Calculated properties

Within HSE06 hybrid DFT, orthorhombic PdSiS (Pca21) is found to have a theoretical band gap Eg of 0.90 eV. Within HSE06+D3, tetragonal AlCuSrBaO3Te (P4/nmm) is found to have a theoretical band gap Eg of 1.99 eV. rhombohedral Cd2Ca8As2S7 (R-3m) was studied in DD-RSH-CAM with spin-orbit coupling, where its theoretical band gap Eg equals 1.84 eV. rhombohedral Sn3TiCa4O12 (R3c) was studied in r2SCAN meta-GGA, where its theoretical band gap Eg equals 3.84 eV. cubic MgTlF3 (Pm-3m) was studied in r2SCAN+rVV10, where its theoretical band gap Eg equals 4.57 eV. Within HSE06 hybrid DFT, orthorhombic InMg14LiSeS15 (Amm2) is found to have a theoretical band gap Eg of 2.83 eV. orthorhombic VCu2CsS4 (Ama2) was studied in an optimally tuned hybrid with spin-orbit coupling, where its theoretical band gap Eg equals 2.51 eV. tetragonal NiGeSi2P4 (I-4) was studied in HSE06 hybrid DFT, where its theoretical band gap Eg equals 0.82 eV.